WC run on CsKNa₂Te₂ (space group No. 99), neutral vacant Cs site, 24-atom supercell (remark: doubtful) finished: net spin moment of the cell = 0.327 μB, largest spin moment on one atom = 0.048 μB
DFT (r2SCAN) run on Sc₂GaAlN₄ (space group No. 10), Sn atom occupying an Al lattice site, substituted fraction x = 1/4 finished: calculated widest gap near the Fermi level = 1.757 eV, calculated gap between filled and empty levels = 0.000 eV
WC run on Sr₂ZnAsBi (space group No. 36) finished: formation energy = -0.88 eV/atom
DFT (r2SCAN) run on Ca4PtBiO (space group I4mm), N substituting for O, 1 in 5 finished: density of states within about 0.4 eV of the Fermi level = 0.301 states/eV per atom
DFT (LDA) run on Bi₂S₂Se, neutral vacant Se site in a sheet, 35-atom supercell finished: electron affinity = 4.95 eV
DFT (PBEsol) run on CoPt₂ (space group No. 139), (100) surface, d_slab = 6.7 Å finished: work function = 4.91 eV
DFT (PBEsol) run on Au₂Cu₄Sn₃Bi₃ (space group No. 156), neutral vacant Cu site (site 1 of 4), 36-atom supercell, referenced to the pure elements finished: formation energy = 0.23 eV
optB88-vdW run on Y₂Pd₆PS₇ (space group No. 146), dopants on mutually distant sites finished: density of states within about 0.4 eV of the Fermi level = 0.254 states/eV per atom
SOGGA run on CuAlF6 (space group R-3), (11-20) surface, 4.8 Å film (remark: doubtful: it includes the strain energy of another functional's geometry) finished: surface energy = 0.58 J/m2
hybrid DFT (HSE06) run on Sr2Fe2OSe2F2 (space group I4/mmm), (100) surface, 6.0 Å film finished: largest spin moment on one atom = 3.351 μB
r²SCAN+D3(BJ) run on ZnGa₃Al₁₂ (space group No. 123), neutral interstitial N atom, 32-atom supercell finished: density of states within about 0.4 eV of the Fermi level = 0.348 states/eV per atom
GAM run on MgTaIrZn (space group No. 216), (110) surface, d_slab = 17.7 Å (remark: doubtful: it includes the strain energy of another functional's geometry) finished: surface energy = 2.12 J/m2